Calculated properties

CH3C(C)(CH3)NH2* dissociation into CH3C(C)CH3* and NH2* on Ru(0001) / harmonic transition-state theory on r2SCAN+rVV10//rev-vdW-DF2 (remark: the same calculation in rev-vdW-DF2 missed its lab check on barriers) / lg(k_fwd/s⁻¹) at 200 °C: 3.6 / lg(k_fwd/s⁻¹) at 300 °C: 5.4 / lg(k_fwd/s⁻¹) at 400 °C: 6.6 / log10 of the reverse rate constant in s⁻¹ at 300 °C, per site at unit coverages: 0.1
NH2NH(ads) → NH2N(ads) + H(ads) on the Cu(111) surface / rev-vdW-DF2 (remark: not checked against measurements) / reaction energy relative to isolated adsorbed species, without coadsorbate interactions: 0.61 eV